zinc-blende mercury selenide, (001) plane strained biaxially by +1.5%; PBEsol; D_calc 7.949 g/cc; average nearest-neighbor distance 2.668 Å; shortest Se–X distance (X in the first shell) 2.668 Å; largest Se–ligand distance in the first coordination shell 2.668 Å; strain perpendicular to the (001) plane -2.317 % [observed: unstrained HgSe (tiemannite, F-43m): density 8.239 g/cm³ (calculated from X-ray cell)]
cubic strontium titanate (Pm-3m), (001) plane strained biaxially by +1%; LDA; D_calc 5.216 g/cc; average nearest-neighbor distance 2.095 Å; shortest O–X distance (X in the first shell) 1.920 Å; largest O–ligand distance in the first coordination shell 1.950 Å; strain perpendicular to the (001) plane -0.556 % [observed: unstrained SrTiO3 (Pm-3m): density 5.13 g/cm³ (synthetic)]